DFT results

According to r2SCAN meta-GGA, Ba5Ta4O15 (space group P-3m1) (+2% biaxial strain in the (0001) plane) has a strain energy per atom of 9.744 meV atom⁻¹ and a half-trace of the in-plane stress tensor (compression negative) of 5.255 GPa. According to SevenNet-l3i5 (machine-learned potential), KMg4SbBi2 (space group P4/mmm) has a formation energy from the elements of -0.4 eV atom⁻¹. According to DFT (PBEsol), tetragonal Ag2I4Te (space group I4/m, No. 87) (+1.6% (100) biaxial strain) has a softest optical mode frequency at q = 0 (negative if unstable) of 32.99 cm⁻¹. According to r2SCAN meta-GGA, triclinic Cd2Mg2SSe2Te (space group P1, No. 1) has an average high-frequency dielectric constant of 5.277 and a polarization-averaged long-wavelength refractive index of 2.297. At the DFT (PBEsol) level, tetragonal Au3Mn2 (space group I4/mmm, No. 139) (remark: not the ground state) shows an electronic density of states near the Fermi level (within about 0.2 eV) of 0.442 states/eV per atom, a spin polarization near the Fermi level of -26.59 %, an isotropic shear modulus μ (Hill approximation) of 35.68 GPa, a Young's modulus E in the Hill approximation of 99.00 GPa, a max. atomic spin moment ms of 3.888 μ_B and a Poisson's ratio from the Hill-averaged bulk and shear moduli of 0.387. According to r²SCAN+D3(BJ), BrCl (space group Cmcm) (+0.5% biaxial strain in the (100) plane) (remark: doubtful: it relaxed to a cell whose proportions differ from the given one's by over 8%; without LO-TO splitting) has an ω_max(Γ) of 278 cm⁻¹. At the TASK level, rhombohedral AgBr6LiPb2 (space group R3, No. 146) (remark: doubtful) shows an orientationally averaged effective hole mass (harmonic average) of 3.242 m0. According to SevenNet-l3i5 (machine-learned potential), rhombohedral cadmium hafnate (CdHfO3) (space group R-3, No. 148) has a formation energy from the elements of -2.5 eV atom⁻¹. At the DFT (PBEsol) level, In6As5N (space group P31m) shows a cell volume per atom of 26 Å3/atom. At the DFT-LDA level, rhombohedral AlGaP2 (space group R-3m, No. 166) (+2% (0001) biaxial strain) shows a strain energy per atom of 8.978 meV atom⁻¹ and a half-trace of the in-plane stress tensor (compression negative) of 3.479 GPa. According to PBEsol+D3, rhombohedral AlGaO3 (space group R3m, No. 160) (at 2 GPa) has a cell volume per atom of 10 Å3/atom. At the N12 level, Eu2FeH6 (space group Fm-3m) (-0.5% biaxial strain in the (001) plane) shows a magnetic moment per atom of 1.6 Bohr magnetons per atom. According to HSE06 hybrid DFT, RbAgSe (space group P4/nmm) has a computed lowest direct bandgap of 1.414 eV. According to DSH, zinc-blende ZnTe has a computed bandgap of 2.5 eV. In the lab, it shows a band gap of 2.25 eV (zinc blende). According to DFT (PBEsol), monoclinic Al2La2SSe3 (space group Pm, No. 6) has an average high-frequency dielectric constant of 14.13 and a polarization-averaged long-wavelength refractive index of 3.758. According to HSE06 hybrid DFT, PtSiP2 (space group P-4m2) has an electronic density of states near the Fermi level (within about 0.2 eV) of 0.213 states/eV per atom and an average band velocity magnitude at EF of 7.377 10⁵ m/s.